Computed values

formula	system	method	remark	activation energy for reaction out of the adsorbed state from the Arrhenius equation at 250 °C [eV]	log10(k/s⁻¹) from the adsorbed state at 250 °C	log10(r_fwd / s⁻¹) per site at 250 °C, reverse reaction neglected
HfO2 (amorphous, bare surface)	reaction Ru(tmm)(CO)3 → RuC7H6O3* (in which its C bonds to the surface's O; Ru(tmm)(CO)3 = tricarbonyl(trimethylenemethane)ruthenium), surface cell area 1.19 nm², p = 10 Pa	transition-state theory on ωB97M-V//r2SCAN+rVV10	r2SCAN+rVV10 missed its lab check on sticking probabilities; one patch of a glass that a learned potential made; the adsorbed molecule has a nearly broken bond	0.41	8.7	4.1